TiSiC₂ (space group R3m, rhombohedral) by PBEsol -> effective mass of electrons 0.83 m₀
Ba₆Mg₆As₅PH₆ (space group P31m, trigonal) by r2SCAN -> effective mass of electrons 0.39 m₀
K2LiAg3V2O8 (space group P-4) by TASK -> effective mass of electrons 1.27 m₀
Na2SnGeF4Br2 (space group Pm) by PBEsol (remark: doubtful) -> effective mass of electrons 0.74 m₀
Mg₄Si₃GeP₂As₆ (space group P1, triclinic) by PBEsol -> effective mass of electrons 0.35 m₀
Ca2TiPb3O10 (space group P-1) by r2SCAN -> effective mass of electrons 0.33 m₀
Fr₂AgAuCl₆ (space group I4/mmm, tetragonal) by PBEsol -> effective mass of electrons 0.31 m₀
Rb₂In₂Se₃S (space group Pm, monoclinic) by PBEsol -> effective mass of electrons 0.14 m₀
Zn5SSe2Te2 (space group Cm) by optB88-vdW -> effective mass of electrons 0.10 m₀
BeSiP₂ (space group Pmn2₁, orthorhombic) by r2SCAN -> effective mass of electrons 0.34 m₀
CdZn₃S₂Se₂ (space group Cm, monoclinic) by HSE06 -> effective mass of electrons 0.15 m₀
Zn₄Si₃GeO₁₂ (space group P1̄, triclinic) by PBEsol -> effective mass of electrons 0.30 m₀
BaSrMg₄Ti₄O₁₄ (space group Cm, monoclinic) by optPBE-vdW (remark: doubtful) -> effective mass of electrons 1.27 m₀
NbCoPb (space group F4̄3m, cubic) by PBEsol -> effective mass of electrons 1.35 m₀
Li₃Tl₂Br₅ (space group C2/m, monoclinic) by PBEsol -> effective mass of electrons 0.58 m₀
CaZnTeO5 (space group C2/c) by BEEF-vdW -> effective mass of electrons 0.37 m₀
Ge₆SnSe₈ (space group R3̄, rhombohedral), atomically thin sheet, 2-layer by LDA -> effective mass of electrons 0.48 m₀
Cs₂Rb₂ZnBi₂ (space group R3̄m, rhombohedral) by LDA (remark: doubtful: the gap is so narrow that the bands may be inverted) -> effective mass of electrons 0.20 m₀
RbSr₂BiO₅ (space group Immm, orthorhombic) by r2SCAN -> effective mass of electrons 0.57 m₀
scandium oxychloride (space group Pmmn, orthorhombic) by rVV10 (remark: doubtful) -> effective mass of electrons 1.85 m₀
scandium sesquisulfide (space group P3̄m1, trigonal), atomically thin sheet, 3-layer by rMS-RPBEl -> effective mass of electrons 0.83 m₀
SrPb2O2Cl2 (space group C2/m), sheet, 1 layer by r2SCAN -> effective mass of electrons 0.52 m₀
W₂Se₃Te (space group P2/m, monoclinic) by TASK -> effective mass of electrons 0.53 m₀
SnGeTeS₃ (space group P1, triclinic) by PBEsol -> effective mass of electrons 0.54 m₀